GaSnBi (I4mm), -0.5% (100) biaxial strain | r²SCAN | theoretical band-gap energy: 0.00 eV
Zr₂Ta₃Cr (R-3m), uniaxial ε_[1-100] = +2.4%, ε⊥ = 0 | PBEsol | theoretical band-gap energy: 0.00 eV
Co₂PtSiGe (Amm2), at 6 gigapascals | LDA | theoretical band-gap energy: 0.00 eV
ordered Al₂Se₂Te₀.₅S₀.₅ (Pmm2), +1.5% (100) biaxial strain | M05-2X | theoretical band-gap energy: 5.55 eV
Y₂AuMg (Fm-3m), at the lattice parameters of Y₂AuZn | PBEsol | theoretical band-gap energy: 0.00 eV
ordered Sc₄Sn₀.₅Ge₁.₅N (Amm2) | HSE06 | theoretical band-gap energy: 0.00 eV
Ba₅Hf₄O₁₃ (I4/mmm), uniaxial ε_[001] = +2%, ε⊥ = 0 | PBEsol | theoretical band-gap energy: 3.57 eV
C₅FeO₅ (C2/c), at 8 gigapascals | HSE06+D3 | theoretical band-gap energy: 4.65 eV